{"formula": "Dy-Rh-Ga compound Dy₃Rh₃Ga₈", "sg": "No. 71", "xc": "r2SCAN meta-GGA", "shear elastic modulus [GPa]": 55.6, "Young's modulus of elasticity [GPa]": 142, "ν": 0.28, "density ρ [g/cm3]": 9.07, "modulus of hydrostatic compression [GPa]": 106, "universal anisotropy factor A_U": 0.21}
{"formula": "CdS₂O₄As₂F₁₂", "sg": "No. 43", "xc": "r2SCAN meta-GGA", "shear elastic modulus [GPa]": 9.9, "Young's modulus of elasticity [GPa]": 24.8, "ν": 0.25, "density ρ [g/cm3]": 3.58, "modulus of hydrostatic compression [GPa]": 15.7, "universal anisotropy factor A_U": 0.64}
{"formula": "Sc-Co-Ga compound Sc₃CoGa₅", "sg": "No. 189", "xc": "r2SCAN meta-GGA", "shear elastic modulus [GPa]": 72.1, "Young's modulus of elasticity [GPa]": 176, "ν": 0.22, "density ρ [g/cm3]": 6.00, "modulus of hydrostatic compression [GPa]": 104, "universal anisotropy factor A_U": 0.21}
{"formula": "Cr-Pd-Au compound CrPdAu₂", "sg": "No. 123", "xc": "r2SCAN meta-GGA", "shear elastic modulus [GPa]": 38.7, "Young's modulus of elasticity [GPa]": 107, "ν": 0.38, "density ρ [g/cm3]": 14.1, "modulus of hydrostatic compression [GPa]": 146, "universal anisotropy factor A_U": 2.3}
{"formula": "Sc-Rh-Ag-In compound Sc₄RhAg₂In", "sg": "No. 166", "xc": "r2SCAN meta-GGA", "shear elastic modulus [GPa]": 34.6, "Young's modulus of elasticity [GPa]": 92.6, "ν": 0.34, "density ρ [g/cm3]": 6.48, "modulus of hydrostatic compression [GPa]": 94.9, "universal anisotropy factor A_U": 0.52}
{"formula": "barium bismuth aluminum oxide Ba₂BiAlO₆", "sg": "No. 225", "xc": "r2SCAN meta-GGA", "shear elastic modulus [GPa]": 93.6, "Young's modulus of elasticity [GPa]": 231, "ν": 0.24, "density ρ [g/cm3]": 7.50, "modulus of hydrostatic compression [GPa]": 146, "universal anisotropy factor A_U": 0.35}
{"formula": "RhPTe", "sg": "No. 198", "xc": "r2SCAN meta-GGA", "shear elastic modulus [GPa]": 94.2, "Young's modulus of elasticity [GPa]": 231, "ν": 0.23, "density ρ [g/cm3]": 7.79, "modulus of hydrostatic compression [GPa]": 141, "universal anisotropy factor A_U": 0.27}
{"formula": "La-Au-In-Al compound La₂Au₄InAl₃", "sg": "No. 115", "xc": "r2SCAN meta-GGA", "shear elastic modulus [GPa]": 35.5, "Young's modulus of elasticity [GPa]": 95.2, "ν": 0.34, "density ρ [g/cm3]": 9.68, "modulus of hydrostatic compression [GPa]": 98.8, "universal anisotropy factor A_U": 0.38}
{"formula": "BaCoGa6", "sg": "P4/mmm", "xc": "r2SCAN meta-GGA", "shear elastic modulus [GPa]": 36.3, "Young's modulus of elasticity [GPa]": 92.3, "ν": 0.27, "density ρ [g/cm3]": 6.57, "modulus of hydrostatic compression [GPa]": 66.6, "universal anisotropy factor A_U": 0.11}
{"formula": "magnesium nitrate", "sg": "No. 205", "xc": "r2SCAN meta-GGA", "shear elastic modulus [GPa]": 13.2, "Young's modulus of elasticity [GPa]": 35.8, "ν": 0.36, "density ρ [g/cm3]": 2.29, "modulus of hydrostatic compression [GPa]": 42.5, "universal anisotropy factor A_U": 1.9, "expt.": "density 2.3 g/cm³ (cubic, approximate)"}
{"formula": "Mn2Co3Si", "sg": "Cmmm", "xc": "r2SCAN meta-GGA", "shear elastic modulus [GPa]": 124, "Young's modulus of elasticity [GPa]": 310, "ν": 0.25, "density ρ [g/cm3]": 7.81, "modulus of hydrostatic compression [GPa]": 210, "universal anisotropy factor A_U": 0.50}
{"formula": "TiMg₂GeN₄", "sg": "No. 31", "xc": "r2SCAN meta-GGA", "shear elastic modulus [GPa]": 72.4, "Young's modulus of elasticity [GPa]": 188, "ν": 0.30, "density ρ [g/cm3]": 3.87, "modulus of hydrostatic compression [GPa]": 153, "universal anisotropy factor A_U": 0.13}
{"formula": "Ca-Mg-Pd compound Ca₂MgPd₃", "sg": "No. 166", "xc": "r2SCAN meta-GGA", "shear elastic modulus [GPa]": 30.4, "Young's modulus of elasticity [GPa]": 80.7, "ν": 0.33, "density ρ [g/cm3]": 5.96, "modulus of hydrostatic compression [GPa]": 77.8, "universal anisotropy factor A_U": 0.88}
{"formula": "zirconium titanium nickel phosphide Zr₂TiNi₄P₄", "sg": "No. 6", "xc": "r2SCAN meta-GGA", "shear elastic modulus [GPa]": 90.7, "Young's modulus of elasticity [GPa]": 230, "ν": 0.27, "density ρ [g/cm3]": 6.28, "modulus of hydrostatic compression [GPa]": 166, "universal anisotropy factor A_U": 0.18}
{"formula": "BeLi₂GeS₄", "sg": "No. 82", "xc": "r2SCAN meta-GGA", "shear elastic modulus [GPa]": 27.0, "Young's modulus of elasticity [GPa]": 68.9, "ν": 0.28, "density ρ [g/cm3]": 2.53, "modulus of hydrostatic compression [GPa]": 51.6, "universal anisotropy factor A_U": 1.3}
{"formula": "Ca-La-Al compound CaLa₁₄Al", "sg": "No. 123", "xc": "r2SCAN meta-GGA", "shear elastic modulus [GPa]": 15.7, "Young's modulus of elasticity [GPa]": 38.4, "ν": 0.22, "density ρ [g/cm3]": 5.79, "modulus of hydrostatic compression [GPa]": 23.1, "universal anisotropy factor A_U": 1.1}